Within r²SCAN+rVV10//rev-vdW-DF2, SiCl2CH3 on Si-terminated MnP-type RhSi(011), axes b < a < c (remark: the same calculation in rev-vdW-DF2 missed its lab check; some starts fell apart, so it may be short-lived) is found to have a ΔE_form (ref. CH4(g), SiH4(g), HCl(g), H2(g)) of -2.73 eV.